DFT results

| Compound | Case | Functional | Remark | ε(+2/+1) − E_VBM (monoclinic HfO2) [eV] | (+2/+1) defect level below EC of monoclinic HfO2 [eV] | Trap energy ET − EV for the +2/+1 transition, with respect to the a-SiO2 valence band [eV] | Trap depth below the conduction band of amorphous SiO2, +2/+1 transition [eV] | ε(+1/0) − E_VBM (monoclinic HfO2) [eV] | (+1/0) defect level below EC of monoclinic HfO2 [eV] |
|---|---|---|---|---|---|---|---|---|---|
| O vacancy near the interface of monoclinic-phase HfO2(001) on an amorphous SiO2 layer | depth 0.8 Å into m-HfO2 measured from interface 2, 2 Hf neighbours | HSE06 | one site in one model; this method missed its lab check | 3.65 | 2.03 | 4.26 | 3.21 | 4.20 | 1.48 |